DFT results

Crystal	Case	Method	Remark	r(F-Ti) [Å]	r(H···A) as hydrogen-bond acceptor from O–H [Å]	Height relative to the topmost heavy atom of the surface before adsorption [Å]
TiO2(001) (anatase, hydroxylated, terminal OH at 4.7 nm⁻²)	F atom (in F2HOTi; bonded to Ti; accepting an H bond from O; one of 2 alike) of the adsorbed product of the step O-TiF3* + H2O → O-TiF2(OH)* + HF (earlier: TiF4 binds at O-H and loses F as HF), coverage 0.78 per nm²	r2SCAN+rVV10	the real surface's full reconstruction is left out; the product may have lower forms	1.82	1.87	1.7